First-principles data

- LiCaN (space group Pnma), at 600 K: r2SCAN 100 × F_cubic/F_harmonic at classical thermal displacements 23, percentage contribution of four-phonon processes to the scattering of heat-carrying phonons 7, percentage of lattice thermal conductivity from wave-like tunnelling 14
- monoclinic lithium yttrium polyphosphate (space group C2/c): r2SCAN mean on-site force constant Φii of Li 68 N/m, mean on-site force constant Φii of Y 205 N/m, mean on-site force constant Φii of P 1045 N/m, mean on-site force constant Φii of O 395 N/m